Task: estimate the TM result for Fe₂BaSb₂ (I4/mmm) (remark: not the ground state).
Answer: total magnetic moment per atom 1.05 μB per atom

Task: estimate the HSE06 result for Fe₂Si (P-3m1) (shear strain of +2.25% between the [0001] and [11-20] directions).
Answer: total magnetic moment per atom 1.65 μB per atom

Q: What does PBEsol give for InCo₃N (Pm-3m)?
A: The total magnetic moment per atom is 0.52 μB per atom.

Task: estimate the LAK result for Ni₂CuMo (I4/mmm) (using the MoPtNi₂ cell parameters).
Answer: total magnetic moment per atom 0.35 μB per atom